First-principles data

MACE-MPA-0 (machine-learned potential) run on Pd2Co3 (P-6m2, hexagonal) finished: E_form = 0.08 eV atom⁻¹
OFR2 run on Nb5Ta (F-43m, cubic) finished: E_form = 0.14 eV atom⁻¹
BEEF-vdW run on SnZr3 (Pmmn, orthorhombic) finished: E_form = -0.33 eV atom⁻¹
GGA-PBEsol run on Zn2LaBaSi2 (P-3m1, trigonal) finished: E_form = -0.54 eV atom⁻¹